Calculated properties

Formula; Symmetry; System; Functional; Remark; Result
SnGeSi8C10; C222; -; GGA-PBE; -; average distance from Ge to its 4 nearest neighbors 1.979 Å
ordered Mg0.5Cd0.5Te; R3m; (11-20) face, 11.4 Å film; PET-OMAD-S (machine-learned potential); -; surface energy γ 0.30 J/m²
moissanite-6H (silicon carbide); -; Si(i) (q = 0), 48-atom cell, C-rich; GGA-PBE; -; defect formation energy 9.69 eV
BiSbSTe2; R3m; 2D slab, 2 layers; PBE+D3(BJ); doubtful; electron affinity 3.97 eV